Q: What does r2SCAN with HSE06 band edges give for the palladium monosilicide/α-Ga2O3 (11-20) metal-semiconductor junction (remark: this method failed its lab check)?
A: The electron barrier is 0.77 eV and the hole barrier is 3.86 eV.

Q: What does r2SCAN with HSE06 band edges give for the antimony/cadmium telluride (110) metal-semiconductor junction (remark: this method failed a lab check: a barrier's change between two contacts on one III–V crystal; this method failed a lab check: a barrier's change between two nitrides or other such compounds on Si or Ge)?
A: The electron barrier is 0.39 eV and the hole barrier is 0.85 eV.
Experimentally, Sb on CdTe has a Schottky barrier for electrons of 0.76 eV (300 K, n-type, highest reported value) and a Schottky barrier for holes of 0.97 eV.